Simulation summary

MACE-MPA-0+D3(BJ) (machine-learned potential) run on cubic perovskite strontium stannate (remark: without LO-TO splitting) finished: highest optical phonon frequency at Γ = 679 cm⁻¹